- In at the Σ5 (310)[001] symmetric tilt grain boundary in fcc Rh, substituting for Rh 0.6 Å from the boundary plane, one solute atom per 0.91 nm²: r²SCAN (remark: this method missed its lab check) solute segregation energy, referenced to a substitutional site in bulk Rh (negative values favour segregation) -0.29 eV